Computed values

Formula & Symmetry & Functional & Carbon 2p occupation number per atom & Occupied C 2p band centre relative to the VBM [eV] & Oxygen 2p occupation number per atom & Occupied O 2p band centre relative to the VBM [eV] \\
\hline
triclinic C$_{30}$H$_{26}$Cu$_{3}$N$_{4}$O$_{10}$ & P$\bar{1}$ & r2SCAN+rVV10 & 2.7 & -5.84 & 4.7 & -5.10 \\